DFT results

r²SCAN predicts that an O atom (bonded to 2 In and 2 Zn; 3.48 Å from the defect) at interstitial H (charge +1; as a hydroxyl; nearest metals Ga at 2.5 Å, Zn at 2.5 Å, Ga at 2.7 Å, Ga at 3.4 Å and In at 3.4 Å) in amorphous InGaZnO<sub>4</sub> cooled from the melt at 270 K/ps (remark: such values missed their lab check; a learned potential made the glass) has a ¹⁷O C_Q of -2.00 MHz and an electric-field-gradient (EFG) asymmetry η of 0.52.
HSE06 on r2SCAN geometries gives an O atom (bonded to 2 In, 1 Ga and 1 Zn; 3.81 Å from the defect) at interstitial H (charge +1; as a hydroxyl; nearest metals In at 2.4 Å, In at 2.6 Å, In at 2.8 Å, In at 2.9 Å and In at 3.4 Å) in a-InGaZnO (In:Ga:Zn = 3:1:2) (remark: such values missed their lab check; a learned potential made the glass) a ¹⁷O C_Q of 3.04 MHz.
r²SCAN predicts that an O atom (bonded to 3 In and 1 Ga at 1.89 to 2.36 Å) in a-InGaZnO (In:Ga:Zn = 4:2:3) (defect-free, quenched sample 1) (remark: such values missed their lab check; a learned potential made the glass) has a ¹⁷O C_Q of 1.56 MHz and an electric-field-gradient (EFG) asymmetry η of 0.00.
r²SCAN gives an O atom (bonded to 1 In, 1 Ga and 2 Zn; 3.88 Å from the defect) at an O vacancy holding one H (charge +1; as H on metal; the missing O was bonded to 2 Ga and 1 Zn; nearest metals Ga at 1.9 Å, Zn at 1.9 Å, Ga at 2.4 Å, Ga at 2.4 Å and Ga at 3.4 Å) in amorphous In-Ga-Zn oxide (In:Ga:Zn = 2:1:1) (remark: such values missed their lab check; a learned potential made the glass) a ¹⁷O C_Q of 2.32 MHz and an electric-field-gradient (EFG) asymmetry η of 0.81.